TiN(111) fully covered by NH groups sitting where the next N atoms would be, reaction N-H* + Hf(OtBu)4 → N-Hf(OtBu)3* + tBuOH (Hf(OtBu)4 = tetrakis(tert-butoxo)hafnium), 1.47 nm² surface unit cell by r²SCAN+rVV10 (remark: the saddle covers only part of the step) -> transition-state Bader charge of the reacting H atom 0.41 e, transition-state Bader charge of the reacting Hf atom 2.66 e, transition-state Bader charge of the reacting O atom -1.24 e
disordered RuO2 layer on Ru(0001), with 3.8 OH per nm² (a model of ruthenium's native oxide), reaction C6H6N* + H2O → aniline + OH* at a full inhibitor layer of aniline (bound by aniline + OH* → C6H6N* + H2O; 3.8 per nm²), 1.57 nm² supercell, gas pressure 10 Pa by transition-state theory on rev-vdW-DF2//r²SCAN+rVV10 (remark: r2SCAN+rVV10 missed its lab check on layers' densities and losses; a higher saddle may lie on the way; its electronic state is in doubt; one patch of a glass that a learned potential made) -> Arrhenius activation energy of the reaction from the adsorbed state at 250 °C 1.15 eV, log10 of the forward rate constant from the adsorbed state (s⁻¹) at 250 °C 1.5, log10 of the reactive sticking coefficient at 250 °C -7.2
bare Mo(110), reaction MoO2Cl2 → MoO2Cl2* (between the inhibitors) at a full inhibitor layer of hexanethiol (bound by HexSH → C6H13S* + ½ H2; 5.9 per nm²), 1.54 nm² cell, gas at 10 Pa by transition-state theory on rev-vdW-DF2//r²SCAN+rVV10 (remark: not checked against measurements; from a constrained structure, not a true saddle; other bonds change too; the inhibitors move aside, over an unknown barrier; the top may be a constrained point on the way into the layer; with estimated vibrations) -> log10 of the reverse rate constant in s⁻¹ at 400 °C -17.1
a-HfO2 (6.7 OH/nm²), reaction O-H* + Hf(NMe2)4 → O-Hf(NMe2)3* + HNMe2 (Hf(NMe2)4 = tetrakis(dimethylamido)hafnium) at a full inhibitor layer of FC6H4NH2 (bound by FC6H4NH2 + OH* → C6H5NF* + H2O; 3.3 per nm²), 1.19 nm² surface unit cell by ωB97M-V//r²SCAN+rVV10 (remark: not checked against measurements; a surface atom is drawn up, over an unknown barrier; from a constrained structure, not a true saddle; one patch of a glass that a learned potential made; the inhibitors move aside, over an unknown barrier) -> saddle-point energy relative to the isolated reactants -0.08 eV, activation energy Ea referenced to the adsorbed state 0.86 eV, ΔETS, inhibited minus uninhibited surface, each at its best site 2.05 eV